DFT results

Compound & Space group & System & Theory & Remark & Surface energy γ [J/m²] & lab value \\
\hline
(110)-oriented rutile-type silicon(IV) oxide surface & - & t_film = 15.0 Å & non-SCC DFTB (tight binding) & - & 0.7 & SiO2 (phase not stated): mean surface energy = 0.307 J/m² (silica) \\
YScPb & I4/mmm & (100) surface, 9.0 Å film & r²SCAN & - & 1.3 & - \\
(100)-oriented MnVSi₂ surface & No. 4 & t_film = 4.6 Å & PBE & doubtful: it includes the strain energy of another functional's geometry & 2.2 & - \\
(101̄0)-oriented hexagonal trilithium phosphide surface & - & t_film = 14.6 Å & PBE & doubtful: it includes the strain energy of another functional's geometry & 1.4 & - \\
CaBe2As2 & P-3m1 & (11-20) surface, 7.7 Å film & r²SCAN & - & 0.7 & - \\
(101̄0)-oriented wurtzite zinc monoxide surface & No. 186 & t_film = 8.4 Å & PBEsol & - & 1.0 & - \\
PbS & P63mc & (11-20) surface, 8.2 Å film & r²SCAN & - & 0.3 & - \\
(100)-oriented D023-ZrGa₃ surface & - & t_film = 4.0 Å & PET-MAD-S 1.6 (machine-learned potential) & - & 1.4 & - \\
(112̄0)-oriented ordered CdS₀.₂Te₀.₈ surface & No. 160 & t_film = 9.2 Å & Stillinger-Weber (force field) & - & 0.6 & - \\
Y2Al3SnSi & Cm & (010) surface, 6.2 Å film & PET-OMAD-S (machine-learned potential) & - & 1.1 & - \\
(112̄0)-oriented AlBAs₂ surface & No. 160 & t_film = 5.6 Å & r²SCAN & doubtful: it includes the strain energy of another functional's geometry & 0.8 & - \\
TiWO5 & Pmn21 & (100) surface, 5.7 Å film & PET-MAD-S 1.6 (machine-learned potential) & - & 0.7 & - \\
(100)-oriented ordered Zr₀.₅Ti₀.₅GeSi surface & No. 5 & t_film = 4.4 Å & r²SCAN & - & 1.3 & - \\
(010)-oriented HfZrTiN₃ surface & No. 44 & t_film = 6.7 Å & SevenNet-l3i5 (machine-learned potential) & - & 1.4 & - \\
(010)-oriented ordered Sn₀.₄Ge₀.₆Se₀.₂Te₀.₈ surface & No. 8 & t_film = 6.3 Å & PBE & doubtful: it includes the strain energy of another functional's geometry & 0.3 & - \\
(110)-oriented MoNiSi surface & No. 216 & t_film = 5.9 Å & PBE & - & 1.7 & - \\